Simulation summary

When NaEuZnO3 in P63mc is calculated with r2SCAN meta-GGA, the ρ_calc is 5.84 g/cm³, the energy above the convex hull of competing phases is 48 meV per atom and the E_coh is 4.42 eV per atom.